Simulation summary

low-cristobalite SiO₂ (101) facet terminated by single silanols at 4.9/nm², C atom (in C5H13O2Si; bonded to 2 H, C and Si) of the adsorbed product of the step O-H* + Si(nPr)(OMe)3 → O-Si(nPr)(OMe)2* + MeOH, coverage = 0.61/nm2
functional: r2SCAN ΔSCF on r2SCAN+rVV10 geometries
remark: not checked against measurements; the product may have lower forms
core-level C 1s binding-energy shift (relative to C bonded to 2 H, C and Si in gaseous Si(nPr)(OMe)3): 0.43 eV
initial-state part of the C 1s shift (relative to C bonded to 2 H, C and Si in gaseous Si(nPr)(OMe)3): 1.00 eV
final-state (screening) part of the C 1s shift (relative to C bonded to 2 H, C and Si in gaseous Si(nPr)(OMe)3): -0.57 eV